Calculated properties

| formula | space group | functional | result |
|---|---|---|---|
| YbY2S4 | I-42d | r2SCAN shifted to the HSE06 gap | refractive index in the long-wavelength limit 2.75; high-frequency dielectric constant 7.58; refractive index n (λ = 589 nm) 3.40; long-wavelength Δn 0.049; birefringence (λ = 589 nm) 0.360; direct optical absorption onset E_onset at 1 μm⁻¹ 1.76 eV |
| BaGeMoO5 | C2/c | r2SCAN+U shifted to the HSE06 gap | refractive index in the long-wavelength limit 2.67; high-frequency dielectric constant 7.13; long-wavelength Δn 1.706; birefringence (λ = 589 nm) 1.540; direct optical absorption onset E_onset at 1 μm⁻¹ 1.23 eV; theoretical absorption onset relative to the band gap 0.01 eV |
| CsRb2AcF6 | C2/m | r2SCAN shifted to the HSE06 gap | refractive index in the long-wavelength limit 1.43; high-frequency dielectric constant 2.03; refractive index n (λ = 589 nm) 1.43; long-wavelength Δn 0.004; birefringence (λ = 589 nm) 0.004; reciprocal dispersive power 86 |
| ordered KSbTe0.5S1.5 | P1 | r2SCAN+rVV10 shifted to the HSE06 gap | refractive index in the long-wavelength limit 2.65; high-frequency dielectric constant 7.03; refractive index n (λ = 589 nm) 3.22; long-wavelength Δn 0.672; birefringence (λ = 589 nm) 1.530; direct optical absorption onset E_onset at 1 μm⁻¹ 1.83 eV |
| PbYCuSe2S | Cmcm | r2SCAN shifted to the HSE06 gap with spin–orbit coupling | refractive index in the long-wavelength limit 3.09; high-frequency dielectric constant 9.56; refractive index n (λ = 589 nm) 3.74; long-wavelength Δn 0.096; birefringence (λ = 589 nm) 0.226; direct optical absorption onset E_onset at 1 μm⁻¹ 2.23 eV |
| C20H12Cd3N14S6 | P-1 | r2SCAN+rVV10 shifted to the HSE06 gap | refractive index in the long-wavelength limit 1.88; high-frequency dielectric constant 3.55; refractive index n (λ = 589 nm) 1.95; long-wavelength Δn 0.450; birefringence (λ = 589 nm) 0.513; reciprocal dispersive power 18 |
| C22H24Cl2N2O4 | P-1 | r2SCAN+rVV10 shifted to the HSE06 gap | refractive index in the long-wavelength limit 1.78; high-frequency dielectric constant 3.16; refractive index n (λ = 589 nm) 1.85; long-wavelength Δn 0.333; birefringence (λ = 589 nm) 0.433; direct optical absorption onset E_onset at 1 μm⁻¹ 3.37 eV |
| TlBi2NiO6 | R3 | r2SCAN+U shifted to the HSE06 gap | refractive index in the long-wavelength limit 2.79; high-frequency dielectric constant 7.79; refractive index n (λ = 589 nm) 2.84; long-wavelength Δn 0.119; birefringence (λ = 589 nm) 0.569; direct optical absorption onset E_onset at 1 μm⁻¹ 1.18 eV |
| K3MgCl5 | I4/mcm | r2SCAN+rVV10 shifted to the HSE06 gap | refractive index in the long-wavelength limit 1.60; high-frequency dielectric constant 2.56; refractive index n (λ = 589 nm) 1.62; long-wavelength Δn 0.003; birefringence (λ = 589 nm) 0.003; reciprocal dispersive power 50 |
| LiHgAs | Fddd | r2SCAN shifted to the HSE06 gap | refractive index in the long-wavelength limit 3.05; high-frequency dielectric constant 9.28; refractive index n (λ = 589 nm) 3.76; long-wavelength Δn 0.206; birefringence (λ = 589 nm) 0.172; direct optical absorption onset E_onset at 1 μm⁻¹ 1.82 eV |
| RbLaMgS3 | Cmcm | r2SCAN+rVV10 shifted to the HSE06 gap | refractive index in the long-wavelength limit 2.05; high-frequency dielectric constant 4.22; refractive index n (λ = 589 nm) 2.13; long-wavelength Δn 0.110; birefringence (λ = 589 nm) 0.128; reciprocal dispersive power 18 |
| RhIBr2 | C2/m | r2SCAN+rVV10 shifted to the HSE06 gap | refractive index in the long-wavelength limit 2.62; high-frequency dielectric constant 6.86; refractive index n (λ = 589 nm) 3.00; long-wavelength Δn 0.262; birefringence (λ = 589 nm) 0.357; direct optical absorption onset E_onset at 1 μm⁻¹ 2.44 eV |